Computed values

Task: estimate the DFT-r2SCAN result for Sn3Si2C (I-4m2).
Answer: theoretical band gap 0.00 eV

Task: estimate the DFT-PBE result for O9Pb3Ti2Zr (Pmm2) (+1% isotropic strain within the (100) plane).
Answer: theoretical band gap 2.02 eV